With DFT-r2SCAN, we obtain for aluminum substituting for copper at the (211) twin boundary in θ-CuAl₂ (copper site, 2.8 Å from the GB plane, single antisite in a boundary cell of 0.74 nm²) (remark: not checked against measurements) a ΔE_seg from a substitutional site in bulk CuAl₂ (negative = attractive) of 0.19 eV.